Calculated properties

(11-20) rhombohedral Cl6CsI surface [No. 166], 5.0 Å thin film; HSE; ionization potential: 7.72 eV
rhombohedral As2GeTe4 [No. 166], atomically thin sheet, 2-layer slab; HISS; ionization potential: 5.03 eV